First-principles data

H/Si(111) (H-capped everywhere but the reacting site), band of the Si-Si stretch of SiH bonded to two Cl and Si (mixed with the motion of the slab's own bonds; symmetric Si-Cl stretch of Cl bonded to Si; one mode per cell) at the reacting site after the step SiH2Cl2(g) → SiHCl2* + H* (at two neighbouring top atoms (bare Si and bare Si)), cell covering 1.2 square nanometres / rev-vdW-DF2 (remark: the product may have lower forms) / ⟨d⟩ of the stretching bonds: 2.350 Å
ZnCl2* dissociation to ZnCl* + Cl* on Zn/Rh(111) with 11.9 Zn atoms/nm², 1.01 nm² of surface per periodic cell / harmonic transition-state theory on RPBE//rev-vdW-DF2 (remark: the surface itself rearranges; an adsorbed state may be short-lived) / log10 of the forward rate constant in s⁻¹ at 200 °C: 12.2 / log10 of the forward rate constant in s⁻¹ at 300 °C: 12.2 / log10 of the forward rate constant in s⁻¹ at 400 °C: 12.3
the transition state of the gas-phase ligand exchange MoOCl3 + BH3 → MoH(O)Cl2 + BH2Cl, doublet path, step 2 of 2 / ωB97X-D3(BJ) / net spin population (α − β) on the first reactant moiety: 0.97
fourth transition state in the aqueous cleavage of the Si-O bond of SiF3-OSi(CH3)3 (a cluster model of a silylated oxide or low-k film) by H3PO4, 3 further explicit waters, etchant at 1 mol/L, associative path; at this point: Si-O breaks / B3LYP-D4/C-PCM / internuclear distance of the scissile Si–O bond to the leaving group: 3.244 Å / magnitude of the imaginary vibrational frequency: 33 1/cm